First-principles data

Task: estimate the r2SCAN+rVV10 result for the ligand transfer F* + In(CH3)3 → CH3* + InF(CH3)2, which hands CH3 to a top Al atom (originally bonded to 3 O and 3 F) on fluorine-passivated α-Al2O3(0001) with 15.3 fluorine atoms per nm² (surface unit cell of 1.37 nm²).
Answer: length of the new C-Al bond in the product 2.03 Å

Q: What does r2SCAN+rVV10 give for the ligand transfer F* + Ga(CH3)3 → CH3* + GaF(CH3)2, which hands CH3 to the added Al atom (originally bonded to 5 F) on α-AlF3(01-12) with one extra AlF3 formula unit (surface unit cell of 1.92 nm²)?
A: The length of the new C-Al bond in the product is 1.91 Å.